Calculated properties

wurtzite LiCl | GGA-PBE | static permittivity 5 [expt.: LiCl (NaCl structure, Fm-3m): static permittivity 11.89 (300 K)]
LiNO3 (space group R-3c) | GW (G0W0 from PBE) | calculated smallest direct gap 7.181 eV
LiAu₂N (space group P4/mmm, No. 123) | LDA | lowest optical phonon at the zone centre (negative if imaginary) -38.67 cm⁻¹
RhCo (space group R-3m) | rSCAN (remark: doubtful: it includes the strain energy of another functional's geometry) | energy relative to the P-6m2 structure 24.00 meV/atom
ordered GaSe₀.₇₅S₀.₂₅ (space group P3m1, No. 156) | rSCAN | calculated smallest direct gap 1.378 eV
V₃Te₂Se (space group P6̄m2, No. 187) | GGA-PBEsol | energy of formation -0.1 eV per atom
ZrSi₂O₆ (space group C222, No. 21), external pressure of 4 GPa | rigid-ion Morse (force field) | volume 17 Å³ per atom
SnSSe (space group P3m1, No. 156), -1.2% [11̄00] uniaxial strain | PET-MAD-S 1.6+D3(BJ) (machine-learned potential) | energy relative to the unstrained cell 1.058 meV/atom | uniaxial stress, positive in tension -1.193 GPa